{"formula": "HCl-adsorbed InP(110) (surface density 0.7 HCl nm⁻², no preadsorbed species)", "case": "periodic surface cell, 1.47 nm² in area", "xc": "r2SCAN+rVV10", "remark": "from a provisional projection", "avg. ICOHP (In–P back bonds, intact), before modification, surface In binding 1 added Cl [eV]": -4.89, "⟨ICOHP⟩ of intact In–P backbonds, after modification, surface In with 1 added Cl [eV]": -4.31}